r2SCAN run on zincblende gallium(III) arsenide, As-site vacancy adjacent to a H interstitial (V_{As}–H_{i}), charge 0, Cs symmetry, local vibrational mode: the highest of 3, mainly a stretch of Ga-H (remark: the cell may be too small) finished: isotope shift of the harmonic wavenumber (D in place of the defect's H) = -518.2 cm-1, harmonic H/D wavenumber ratio (D in place of the defect's H) = 1.405
r²SCAN+rVV10 run on fluorinated bixbyite In2O3(111), with 3.4 F per nm², ligand transfer F* + HBr → Br* + HF, which hands Br to a top In atom (originally bonded to 3 O and 3 F), 1.78 nm² cell (remark: this method missed its lab check on barriers; a barrierless path may exist; the reagent may bind far more strongly at the surface's O) finished: activation barrier (from the adsorbed state) = 0.40 eV
DD-RSH-CAM run on rocksalt magnesia, As-on-O substitution (AsO) (remark: the carriers may be the host's own; a charge may not be stable; a further charge may be stable; this method missed its lab check) finished: highest stable charge = 7 e
harmonic transition-state theory on rev-vdW-DF2 run on transfer of hfac from adsorbed Rh(hfac)(CO) to the Rh(100) surface to leave adsorbed Rh(CO), hfac: hexafluoroacetylacetonate (remark: this method missed its lab check on barriers) finished: log10 of the forward rate constant in s⁻¹ (200 °C) = 0.0, log10 of the forward rate constant in s⁻¹ (300 °C) = 2.2, log10 of the forward rate constant in s⁻¹ (400 °C) = 3.8, log10 of the backward rate constant in s⁻¹ (300 °C, per site at unit coverages) = 4.9